Computed values

Crystal & Symmetry & System & Functional & DOS within ~0.4 eV of E$_F$ [states/eV per atom] \\
\hline
SnGe$_4$Si$_9$ & R3m & neutral Si-site vacancy (site 5 of 9), 42-atom supercell & GFN1-xTB (tight binding) & 0.242 \\